Calculated properties

With PBE, we obtain for a neutral C self-interstitial (C_i) in Ti2InC MAX phase (32-atom supercell) an electronic DOS in a window of about ±0.4 eV centered on the Fermi energy of 0.434 states/eV per atom.

Calculations on an Au atom occupying a Ni lattice site (AuNi) (next to 4 Fe, 6 Ni and 2 Pt) in Fe2Pt3Ni3 (P4mm) (8.33% Au doping) with PBEsol yield an electronic DOS in a window of about ±0.4 eV centered on the Fermi energy of 0.987 states/eV per atom, a spin polarization near the Fermi level of -50.19 %, a net spin magnetisation per cell of 36.25 μ_B and a maximum local spin moment of 3.049 μ_B.

With PBE, we obtain for AuIn2AgSn (Amm2) (remark: doubtful) an electronic DOS in a window of about ±0.4 eV centered on the Fermi energy of 0.380 states/eV per atom.

With MS2, we obtain for a Re substitutional (ReMo) in Mo (12.5% Re doping) an electronic DOS in a window of about ±0.4 eV centered on the Fermi energy of 0.699 states/eV per atom.